Computed values

| Compound | Symmetry | System | Theory | Theoretical energy separation between the highest filled and lowest empty states [eV] | Total magnetic moment per cell [μ_B] | Maximum local spin moment [μ_B] |
|---|---|---|---|---|---|---|
| NaH4AsO5 | P21/m | N_O defect (next to 1 As and 3 H), 10% N substitution | HISS | 3.613 | 1 | 0.595 |